A neutral Ta interstitial in TaNbO5 in Pm (28-atom cell, from the pure elements) was studied in PBEsol, where its formation energy equals 1.53 eV.
Within PBE+D3, MgZnO2(100) in Pmn21 (8.3 Å thick film) (remark: doubtful: it includes the strain energy of another functional's geometry) is found to have a surface energy of 1.43 J m⁻².
Within PW91, Zn2SeTe(11-20) in P3m1 (6.2 Å thick film) is found to have an ionization potential of 5.64 eV.
Within PET-MAD-S 1.6+D3(BJ) (machine-learned potential), WMoO4 in Cm is found to have a min. optical phonon freq. at Γ (imag. as negative) of 204.4 cm^-1.
Si4SnGe3 in Pm was studied in PBE, where its mean interatomic distance between germanium and its 4 nearest neighbouring atoms equals 2.490 Å and its mean interatomic distance between tin and its 4 nearest neighbouring atoms equals 2.576 Å.
Within PBEsol, zinc-blende GaSb in F-43m is found to have a unit cell dimension a of 6.112 Å, a theoretical density of 5.571 g/cc, a mean nearest-neighbour distance of 2.646 Å and a minimum interatomic distance of 2.646 Å. In the lab, it shows a = 6.096 Å (zincblende, 298 K) and a density of 5.6137 g/cm³ (single crystal, 298 K).
Within PBE, a neutral Ge monovacancy (site 2 of 2) in HfZrGe2O8 in I-4 (24-atom simulation cell) is found to have a total spin magnetic moment of the cell of 4 μ_B.
Within PBEsol, a neutral Ta monovacancy in ZrTaC2 in R-3m (28 atoms per supercell, pure elements as reference) is found to have a formation energy of 6.92 eV.